Simulation summary

## rutile magnesium fluoride, +1% (001) biaxial strain
PBEsol results
ΔE vs. the undeformed cell: 0.856 meV atom⁻¹
average in-plane stress (σ_xx + σ_yy)/2 (tensile > 0): 1.810 GPa

## hexagonal tungsten carbide (space group P-6m2, #187), +1.5% (0001) biaxial strain
LDA results
average DOS within approximately ±0.2 eV of the Fermi level: 0.164 states/eV per atom
average Fermi velocity: 5.049 10⁵ m/s

## gallium antimonide (GaSb) (space group Pm-3m, #221)
PBE results
formation enthalpy: 0.13 eV/atom
measured: GaSb (ZnS type, F-43m): formation enthalpy -41.7 kJ/mol (298 K)

## potassium trisulfide (K2S3) (space group Cmc21, #36), +1.5% (001) biaxial strain
r2SCAN+D3(BJ)-ATM results
lowest zone-center optical phonon frequency (negative if imaginary): 63.44 cm^-1
direction-averaged optical dielectric constant: 3.774
direction-averaged n(0): 1.943

## Ca6PAsCl6 (space group P4/mmm, #123)
PET-OMAD-S (machine-learned potential) results
incompressibility: 43 GPa

## cadmium germanium arsenide (CdGeAs2) (space group Amm2, #38)
r2SCAN results
remark: doubtful: it includes the strain energy of another functional's geometry
E − E(I-42d ordering): 103.9 meV atom⁻¹

## MnB2 (space group P6/mmm), -1.2% biaxial strain in the (11-20) plane
r2SCAN results
remark: not the ground state
theoretical band gap: 0.00 eV
measured: unstrained MnB2 (P6/mmm): band gap 0 eV (a metal, no gap)

## ordered In0.5Al0.5Sb (space group P3m1, #156), uniaxial strain ε = +1.5% along [11-20]
r2SCAN results
remark: without LO-TO splitting
highest Γ-point phonon frequency: 309 cm^-1